Calculated properties

| crystal | symmetry | system | theory | remark | result |
|---|---|---|---|---|---|
| 2H-tungsten(IV) selenide | P63/mmc, hexagonal | (Cl_Se + O_Se) complex, 2H polytype, at the measured lattice, charge 0, Cs symmetry, local vibrational mode: the 3rd highest of 4 | r²SCAN | - | isotopic shift in harmonic frequency when the defect's ¹⁶O is replaced by ¹⁸O -26.0 cm-1; ³⁵Cl→³⁷Cl isotope shift of the harmonic frequency at the defect's Cl -0.4 cm-1 |
| V_O with added N near the a-HfO2/a-InGa3Zn2O8 interface | - | within non-crystalline HfO2, 0.2 Å from interface no. 1 | TASK | one site in one model; includes a wider rearrangement of the stack; the same calculation in HSE06 missed its lab check | ε(+5/+4) − E_VBM, a-InGa3Zn2O8 1.33 eV |
| diamond cubic elemental silicon | - | (Te_Si + C_i) complex, energetically preferred configuration in each charge state | DD-r2SCAN | - | lowest principal value of the elastic dipole tensor for q = +2, EF = E_VBM (positive = expansive) 3.8 eV; intermediate principal value of the elastic dipole tensor (positive = expansive) for charge state +2, Fermi level at the VBM 11.2 eV; largest principal value of the elastic dipole tensor in charge state +2 with the Fermi level at the VBM (positive for lattice expansion) 21.0 eV |
| magnesium monoxide | Fm-3m, cubic | point defect Ag_Mg, charge -1, atom: O with 5 Mg at 1.95 to 2.10 Å and 1 Ag at 2.31 Å, 2.3 Å from the defect | r2SCAN ΔSCF | such values missed their lab check | O 1s core-level binding energy shift from the defect-free crystal -0.97 eV; initial-state contribution to the O 1s core-level shift relative to the perfect crystal -0.71 eV; screening contribution to the O 1s binding-energy shift with respect to the pristine crystal -0.26 eV |
| reaction Ir(MeCp)(chd)* → Ir(cyclo[CH2CHCHCHCHCH])(MeCp)* + H* on Ir(211) precovered with 7.7 NH per nm² | - | 1.82 nm² cell, chd: 1,3-cyclohexadiene | optB88-vdW//rev-vdW-DF2 | the same calculation in rev-vdW-DF2 missed its lab check on clean surfaces' barriers; an adsorbate's ring lies on the surface, and has nearly left its metal; the barrier may be far too high, as the path may not begin at the reactant's lowest pose; the barrier may be too low, as DFT didn't follow the whole path; DFT didn't follow the whole path | activation energy from the adsorbed reactant 1.55 eV |
| amorphous ternary oxide containing indium and zinc in a mole ratio of 1 to 5 | - | O atom (bonded to 4 Zn; 3.90 Å from the defect) at interstitial H (charge +1; as a hydroxyl; nearest metals Zn at 2.3 Å, Zn at 2.4 Å, Zn at 2.5 Å, Zn at 2.5 Å and Zn at 2.8 Å) | r²SCAN | such values missed their lab check; a learned potential made the glass | electric quadrupole coupling constant C_Q of the O-17 nucleus -2.16 MHz; ηQ 0.80 |
| bare Ti(0001) | - | N atom (in NH2; bonded to 2 H, and to 3 Ti of the surface) of the adsorbed product of the step NH3 → NH2* + H* (NH3 dissociates at a bond to H), coverage 0.84 per nm² | r2SCAN on r2SCAN+rVV10 geometries | the product may have lower forms | Q_Bader of N (ground state) -1.54 e; Q_Bader of N (final state, incl. core-hole charge) -1.43 e; ΔN_Bader of the adsorbate (core-hole state minus ground state, overestimates charge transfer) 0.51 |
| amorphous InGaZnO4 (cooled at 3 K/ps) | - | O atom (neighbours Ga at 1.79 Å (which has 3 O), In at 2.08 Å (5 O), In at 2.13 Å (6 O); 3.31 Å from the defect) at an O vacancy holding one H (charge 0; as H on metal; the missing O was bonded to 1 In, 1 Ga and 2 Zn; nearest metals Ga at 2.0 Å, In at 2.1 Å, Zn at 2.1 Å, Ga at 2.9 Å and Zn at 3.3 Å) | HSE06 on r2SCAN geometries | not checked against measurements; a learned potential made the glass; this form is never the stable one in HSE06 | contact hyperfine parameter for O-17 -30.0 MHz; smallest-magnitude principal value of the ¹⁷O hyperfine tensor -20.1 MHz; ¹⁷O HFC tensor principal value of intermediate magnitude -20.3 MHz; ¹⁷O hyperfine coupling Azz (largest-magnitude principal value) -49.6 MHz |
| gas-phase dissociation YCp2(SiH3) → YCp(SiH3) + Cp | - | - | ωB97M-V//ωB97X-D3(BJ) | not checked against measurements | bond dissociation energy at 0 K 4.82 eV |
| inward diffusion of O at the Si/Ti-terminated Ti5Si3(0001) surface | - | the most weakly bound atom of an adsorbed layer of 10.4 O atoms/nm² (5 per cell), with the others left on the surface, from its most stable site on the surface to that up to 2.15 Å deep | RPBE on rescaled rev-vdW-DF2 geometries | not checked against measurements; metastable, as a structure with one of the layer's atoms under the surface lies lower; the saddle leads to a state with another adatom moved | overall energy barrier without zero-point correction 0.64 eV |
| oxygen vacancy in amorphous In–Al–O (In:Al = 2:1) | - | averaged over sites | HISS | a learned potential made the glass; leaves out levels buried in the valence band, so may be too shallow; some of its traps are shallow in r2SCAN, and may ionise in a larger cell | ε_def − E_CBM (occupied Kohn-Sham level), q = 0 -1.48 eV |
| alpha-germanium | - | (N_Ge + Sb_Ge) complex, at the measured lattice, charge 0, atom: N with 3 Ge at 1.94 to 1.95 Å, part of the defect | r²SCAN | - | QTAIM atomic charge of N in the ground state -1.39 e |